tetragonal TaPd (P4/nmm), As atom occupying a Pd lattice site (AsPd), 1 in 16; r2SCAN meta-GGA; unit cell dimension a 3.297 Å; cell parameter along the c axis 6.047 Å; doped-site bond distance d<sub>avg</sub>, averaged over the 14 nearest neighbours 2.970 Å; volumetric strain based on volume per atom 0.265 %
MgPd14In (P4/mmm); r2SCAN meta-GGA; unit cell dimension a 5.546 Å; cell parameter along the c axis 7.927 Å
Co2AgCu (P3m1), Mg substituting for Cu (next to 3 Ag and 9 Cu), 16.7% Mg; DFT (PBEsol); unit cell dimension a 2.616 Å; cell parameter along the c axis 25.44 Å; doped-site bond distance d<sub>avg</sub>, averaged over the 12 nearest neighbours 2.703 Å; volumetric strain based on volume per atom 1.980 %
SrAuIn (Pnma); r2SCAN meta-GGA; unit cell dimension a 7.739 Å; lattice parameter b 4.797 Å; cell parameter along the c axis 8.501 Å; density ρ 8.406 g/cm3; mean distance to the closest neighbouring atom 3.002 Å; shortest interatomic distance 2.881 Å
orthorhombic Zr<sub>3</sub>Fe<sub>2</sub>Si<sub>3</sub> (Cmcm), Sn atom occupying a Si lattice site (SnSi) (next to 2 Fe and 7 Zr), 1 in 18; r2SCAN meta-GGA; unit cell dimension a 3.872 Å; lattice parameter b 10.01 Å; cell parameter along the c axis 13.00 Å; doped-site bond distance d<sub>avg</sub>, averaged over the 9 nearest neighbours 2.850 Å; volumetric strain based on volume per atom 1.235 %
PuRh3 (Pm-3m); r2SCAN meta-GGA; unit cell dimension a 3.969 Å; density ρ 14.68 g/cm3; mean distance to the closest neighbouring atom 2.807 Å; shortest interatomic distance 2.807 Å [measured: a = 4.01 Å (AuCu3 type, polycrystal, 298 K, X-ray powder diffraction)]
CdHg3Zn4Te8 (Pmm2), In substituting for Hg (site 2 of 2), 1 in 6; r2SCAN meta-GGA; unit cell dimension a 4.482 Å; lattice parameter b 8.998 Å; cell parameter along the c axis 12.80 Å; doped-site bond distance d<sub>avg</sub>, averaged over the 4 nearest neighbours 2.896 Å; volumetric strain based on volume per atom 1.153 %
hexagonal Ti<sub>5</sub>Ge<sub>3</sub>O (P6<sub>3</sub>/mcm); r2SCAN meta-GGA; unit cell dimension a 7.499 Å; cell parameter along the c axis 5.211 Å